Computed values

interstitial Pb in a-SiCN:H with 39 at.% H (charge 0, mean over cells' lowest sites) was studied in r2SCAN+rVV10 on r2SCAN geometries (remark: not checked against measurements; the glass is a bond-switching model), where its formation energy with μ_Pb = E(bulk Pb) equals 1.11 eV and its solution energy referenced to the isolated Pb atom equals -1.99 eV.
Within r2SCAN meta-GGA, Zr_i in amorphous Ta2N (relaxed from the largest voids, mean over sites) (remark: not checked against measurements; a learned potential made the glass; the glass settled further at some sites) is found to have a formation energy with μ_Zr = E(bulk Zr) of -0.66 eV.
Within rev-vdW-DF2 on r2SCAN+rVV10 geometries, one He atom in ZrO2 with an amorphous structure (at one cell's lowest site, centred 2.34 Å from the nearest atom of the undisturbed glass, closest contact He to O 2.43 Å) (remark: not checked against measurements; a learned potential made the glass) is found to have a dissolution energy (referenced to the free gas, negative if favorable) of 0.23 eV.
The V_Si–H complex in cubic RuSi in Pm-3m, cubic (H next to 2 Ru and 2 Si, including the vacancy's formation, H taken from H2 gas, removed Si referred to the pure element) was studied in r2SCAN meta-GGA (remark: not checked against measurements), where its E_sol (no ZPE) equals 0.89 eV and its dissolution energy including zero-point vibrational energy equals 0.93 eV.
Fe on Ti's site in TiN in Fm-3m (rich limits set by the pure elements or spontaneous vacancies, ignoring other compounds) was studied in RPBE on r2SCAN geometries (remark: not checked against measurements), where its E_sol(Fe), Ti-rich, μ_Fe = E_bulk(Fe) equals 2.61 eV and its E_sol(Fe), N-rich, μ_Fe = E_bulk(Fe) equals 0.85 eV.
an extra Ru atom in hydrogenated amorphous silicon carbide (SiC:H) with 42% H (charge 0, mean over cells' lowest sites) was studied in DD-PBE0 on r2SCAN geometries (remark: not checked against measurements; the glass is a bond-switching model), where its solution energy referenced to the isolated Ru atom equals -4.55 eV.
An Al_N center in tetragonal Ti2N in P42/mnm, tetragonal (rich limits set by the pure elements or spontaneous vacancies, ignoring other compounds) was studied in PBEsol on r2SCAN geometries (remark: not checked against measurements), where its E_sol(Al), Ti-rich, μ_Al = E_bulk(Al) equals 3.51 eV and its E_sol(Al), N-rich, μ_Al = E_bulk(Al) equals 7.93 eV.
Within r2SCAN meta-GGA, the V_Ti–F complex in tetragonal TiAlN2 in I41/amd, tetragonal (F next to 2 Ti and 5 N and 1 Al, one Al atom moved from its own site to a site of Ti, including the vacancy's formation, F taken from F2 gas, removed Ti referred to the pure element) (remark: not checked against measurements) is found to have an E_sol (no ZPE) of 2.58 eV and a dissolution energy including zero-point vibrational energy of 2.63 eV.
One N2 molecule in Ta2O5 with an amorphous structure (at one cell's lowest site, centred 2.46 Å from the nearest atom of the undisturbed glass, closest contact N to O 2.53 Å) was studied in r2SCAN on r2SCAN+rVV10 geometries (remark: not checked against measurements; a learned potential made the glass), where its dissolution energy (referenced to the free gas, negative if favorable) equals 0.58 eV.
A Si_C center in cubic TiC in Fm-3m, cubic was studied in RPBE on r2SCAN geometries (remark: not checked against measurements), where its solution energy of Si relative to bulk Si and diamond equals 3.18 eV.
Within r2SCAN on r2SCAN+rVV10 geometries, one Ne atom in normal-density SiO2 continuous random network generated by bond switching (at one cell's lowest site, centred 3.04 Å from the nearest atom of the undisturbed glass, closest contact Ne to O 3.05 Å) (remark: not checked against measurements; the glass is a bond-switching model) is found to have a dissolution energy (referenced to the free gas, negative if favorable) of -0.07 eV.
an extra Cu atom in organosilicate glass (SiCOH) with one methyl group to three Si (charge 0, mean over cells' lowest sites) was studied in HSE06 on r2SCAN geometries (remark: not checked against measurements; the glass is a bond-switching model), where its solution energy referenced to the isolated Cu atom equals 0.16 eV.
Within PBEsol on r2SCAN geometries, Pt on Ru's site in RuAl in Pm-3m (rich limits set by the pure elements or spontaneous vacancies, ignoring other compounds) (remark: not checked against measurements) is found to have an E_sol(Pt), Ru-rich, μ_Pt = E_bulk(Pt) of -1.42 eV and an E_sol(Pt), Al-rich, μ_Pt = E_bulk(Pt) of -2.67 eV.
Within RPBE on r2SCAN geometries, a Cr_Cu center in tetragonal CuAl2 in I4/mcm, tetragonal (remark: not checked against measurements) is found to have a solution energy of Cr relative to bulk Cr and bulk Cu of 0.91 eV.
Within optB86b-vdW on r2SCAN geometries, Ag on Ta's site in TaSi2 in P6222 (rich limits set by the pure elements or spontaneous vacancies, ignoring other compounds) (remark: not checked against measurements) is found to have an E_sol(Ag), Ta-rich, μ_Ag = E_bulk(Ag) of 3.70 eV and an E_sol(Ag), Si-rich, μ_Ag = E_bulk(Ag) of 2.33 eV.
Ru_i in amorphous Ti38B25N37 (relaxed from the largest voids, mean over sites) was studied in RPBE on r2SCAN geometries (remark: not checked against measurements; a learned potential made the glass), where its formation energy with μ_Ru = E(bulk Ru) equals 0.68 eV.
A Sn_Co center in cubic CoSi2 in Fm-3m, cubic (rich limits set by the pure elements or spontaneous vacancies, ignoring other compounds) was studied in RPBE on r2SCAN geometries (remark: not checked against measurements), where its E_sol(Sn), Co-rich, μ_Sn = E_bulk(Sn) equals 3.82 eV and its E_sol(Sn), Si-rich, μ_Sn = E_bulk(Sn) equals 2.58 eV.
Within r2SCAN on r2SCAN+rVV10 geometries, one NO molecule in organosilica glass (SiCOH) with Si:CH3 = 3:2 (model composition Si27C18O45H54) (at one cell's lowest site, centred 2.52 Å from the nearest atom of the undisturbed glass, closest contact N to O 2.68 Å) (remark: not checked against measurements; the glass is a bond-switching model; the search can miss sites where the gas takes an electron or reacts; a structure isn't fully relaxed) is found to have a dissolution energy (referenced to the free gas, negative if favorable) of -0.06 eV.
an extra Zn atom in amorphous Al2SiO5 (charge 0, mean over cells' lowest sites) was studied in HSE06 on r2SCAN geometries (remark: not checked against measurements; a learned potential made the glass), where its solution energy referenced to the isolated Zn atom equals 0.59 eV.
Within optB86b-vdW on r2SCAN geometries, Hf on Ir's site in Ir in Fm-3m (remark: not checked against measurements) is found to have a heat of solution of Hf from bulk hafnium of -2.55 eV.
Within r2SCAN on r2SCAN+rVV10 geometries, one He atom in InGaZnO4 with an amorphous structure (at one cell's lowest site, centred 2.49 Å from the nearest atom of the undisturbed glass, closest contact He to O 2.55 Å) (remark: not checked against measurements; a learned potential made the glass) is found to have a dissolution energy (referenced to the free gas, negative if favorable) of 0.13 eV.
Within r2SCAN meta-GGA, Ir_i in amorphous TaN (relaxed from the largest voids, mean over sites) (remark: not checked against measurements; a learned potential made the glass; the glass settled further at some sites) is found to have a formation energy with μ_Ir = E(bulk Ir) of 0.64 eV.
Within r2SCAN meta-GGA, the S–vacancy complex in cubic Cu in Fm-3m, cubic (S next to 12 Cu, including the vacancy's formation, S taken from H2S with release of H2) (remark: not checked against measurements) is found to have an E_sol (no ZPE) of 0.89 eV and a dissolution energy including zero-point vibrational energy of 0.77 eV.
Within rev-vdW-DF2 on r2SCAN+rVV10 geometries, one H2 molecule in Si3N4 with an amorphous structure (at one cell's lowest site, centred 2.55 Å from the nearest atom of the undisturbed glass, closest contact H to N 2.20 Å) (remark: not checked against measurements; a learned potential made the glass; for the intact gas, which may also react with the glass) is found to have a dissolution energy (referenced to the free gas, negative if favorable) of 0.08 eV.